crystal, case, functional, remark, ¹⁷O quadrupole coupling constant (C_Q) [MHz]
amorphous InGaZnO4 quenched at 270 K/ps, "O atom (bonded to 2 In and 1 Ga at 1.84 to 2.20 Å), sample 1, generated by quenching, no defect introduced", LAK on r²SCAN geometries, "such values missed their lab check; a learned potential made the glass; the sign means little, as η is near 1", 5.44